1. the reaction Rh(cyclo[CCH2CH2CHCHCH2CH2CH])(EtCp)* → Rh(EtCp)* + cyclo[CCH2CH2CHCHCH2CH2CH]* on Rh(211): rev-vdW-DF2 (remark: the saddle is mainly another motion than the bond's breaking) dTS(Rh-C), breaking bond 3.40 Å, imaginary frequency of the transition state (magnitude, rigid slab) 150 cm⁻¹, Bader charge on the adsorbate in the transition state (net) -0.32 e, zero-point energy correction to the forward activation energy -0.14 eV